* polar orthorhombic (Pca21) ZrO2 with Ga on 3.12% of the cation sites and F on 1.56% of the anion sites, stress-free, one quasi-random Zr31GaO63F cell, uniform polarization reversal with the polar and spacer layers swapping roles: HSE06 on r2SCAN+rVV10 geometries (remark: the band's highest image may be no saddle; another path to the same state is lower) calculated VBM–CBM gap (at the transition state) 6.07 eV
* antipolar Pbca phase of ZrO2 with 6.25% Ce substitution on the cation sublattice, clamped to the polar phase's (111) plane at -3% biaxial strain, in its own lowest orientation, one quasi-random Zr30Ce2O64 cell: HSE06 on r2SCAN+rVV10 geometries (remark: not checked against measurements) calculated VBM–CBM gap (counting any defect levels) 4.29 eV
* antipolar Pbca phase of Hf0.5Zr0.5O2 with 6.25% Ge substitution on the cation sublattice, clamped to the polar phase's (111) plane at -2% biaxial strain, in its own lowest orientation, one quasi-random Hf15Zr15Ge2O64 cell: r2SCAN+rVV10 (remark: not checked against measurements) calculated VBM–CBM gap (counting any defect levels) 4.08 eV
* Zn and Si co-doped wurtzite GaN (12.5% and 12.5% of cation sites, respectively), stress-free, one quasi-random Ga36Zn6Si6N48 cell, uniform polarization reversal through the layered hexagonal structure: HSE06 on r2SCAN+rVV10 geometries calculated VBM–CBM gap (at the transition state) 2.39 eV
* layered hexagonal phase of Al0.83Sc0.17N with a lutetium cation fraction of 4.17%, constrained to stay flat, stress-free, one quasi-random Al38Sc8Lu2N48 cell: r2SCAN+rVV10 (remark: the same calculation in HSE06 missed its lab check) calculated VBM–CBM gap (counting any defect levels) 2.44 eV
* In-doped wurtzite AlN with In on 8.33% of cation sites, confined to alternate (0001) planes, stress-free, Al44In4N48 cell, lowest unconstrained path found for polarization reversal in 48 formula units: HSE06 on r2SCAN+rVV10 geometries calculated VBM–CBM gap (at the transition state) 4.43 eV
* perovskite SrTiO3 with 2 Gd substituting for Sr and 1 Sr vacancy per 8 formula units, lowest arrangement found, stress-free, space group Pmm2: r2SCAN+rVV10 (remark: not checked against measurements; 4f levels left out) calculated VBM–CBM gap 2.31 eV
* polar orthorhombic (Pca21) Hf0.5Zr0.5O2 with Gd on 18.8% of the cation sites and compensating vacancies on 4.69% of the O sites, stress-free, one quasi-random Hf13Zr13Gd6O61 cell: HSE06 (remark: not checked against measurements; the polar phase is strongly distorted; a more distorted form of the stress-free polar phase is lower; 4f levels left out) calculated VBM–CBM gap (counting any defect levels) 5.37 eV
* P42/nmc tetragonal HfO2, Mg on 9.38% of cation sites, compensating O vacancies on 4.69% of O sites, stress-free, one quasi-random Hf29Mg3O61 cell: HSE06 on r2SCAN+rVV10 geometries (remark: not checked against measurements; the tetragonal cell is distorted, and is tetragonal only on average; nearer to cubic than to tetragonal) calculated VBM–CBM gap (counting any defect levels) 6.00 eV
* perovskite SrTiO3 with 1 Ga for Ti and 1 Nb for Ti in 4 formula units, lowest arrangement found, stress-free, space group P4/m: LDA (remark: not checked against measurements) calculated VBM–CBM gap 1.71 eV
* Ca and Hf co-doped wurtzite AlN (8.33% and 8.33% of cation sites, respectively), (0001) film at +2% biaxial strain, one quasi-random Al40Ca4Hf4N48 cell: HSE06 on r2SCAN+rVV10 geometries (remark: this method missed its lab check) calculated VBM–CBM gap (counting any defect levels) 3.72 eV
* sphalerite-structure ZnO:Mg (25 at.% of cations), stress-free, one quasi-random Zn36Mg12O48 cell: HSE06 on r2SCAN+rVV10 geometries (remark: this method missed its lab check) calculated VBM–CBM gap (counting any defect levels) 3.00 eV
* wurtzite AlN alloyed with B at 8.33% of the cation sites, (0001) film at -3% biaxial strain, one quasi-random Al44B4N48 cell: r2SCAN+rVV10 (remark: the same calculation in HSE06 missed its lab check) calculated VBM–CBM gap (counting any defect levels) 5.29 eV
* wurtzite AlN alloyed with Gd at 25% of the cation sites, stress-free, one quasi-random Al36Gd12N48 cell: HSE06 on r2SCAN+rVV10 geometries (remark: this method missed its lab check; 4f levels left out) calculated VBM–CBM gap (counting any defect levels) 3.88 eV
* anatase polymorph of TiO2 with 2 In and 1 Mo incorporated substitutionally at Ti sites for every 8 formula units, lowest arrangement found, stress-free, space group P1: HSE06 on r2SCAN+rVV10 geometries (remark: not checked against measurements) calculated VBM–CBM gap 3.73 eV
* Ge-substituted Al0.75Sc0.25N in the zinc blende structure, 18.8% of cation sites, charge-balanced by empty cation sites (6.25% of cation sites), stress-free, one quasi-random Al24Sc12Ge9N48 cell: LDA (remark: the same calculation in HSE06 missed its lab check) calculated VBM–CBM gap (counting any defect levels) 1.90 eV